Crystal  Space group  Functional  Remark  Highest Γ-point phonon frequency [cm-1]
Ag2CuPS4  I-4  PET-OMAD-S+D3(BJ) (machine-learned potential)  without LO-TO splitting  486
SrMgPt2Si2  P-3m1  PET-OMAD-S (machine-learned potential)  without LO-TO splitting  333
Ba2CuZn  R3m  PBEsol  without LO-TO splitting  150
PdAu2Sn2Sb2 (palladium gold tin antimonide)  C2/m  PBEsol  without LO-TO splitting  174
CaFePN  P4/nmm  r2SCAN  without LO-TO splitting  963
ordered LaAs0.5Sb0.5  P63/mmc  PBEsol  without LO-TO splitting  165
MnCo4  I4/m  PBEsol  doubtful; without LO-TO splitting  255
intermetallic NbCo3Al2  P4/mmm  PBEsol  without LO-TO splitting  386